a-InGaZnO₄ (cooling rate 3 K/ps), O atom (bonded to 1 In and 1 Ga; 3.28 Å from the defect) at an O vacancy (charge 0; the missing O was bonded to 1 In, 1 Ga and 2 Zn; nearest metals Ga at 1.7 Å, Zn at 1.7 Å, In at 2.6 Å, Zn at 2.8 Å and Ga at 3.7 Å)
functional: LAK on r2SCAN geometries
remark: such values missed their lab check; a learned potential made the glass
oxygen-17 quadrupolar coupling C_Q: 4.72 MHz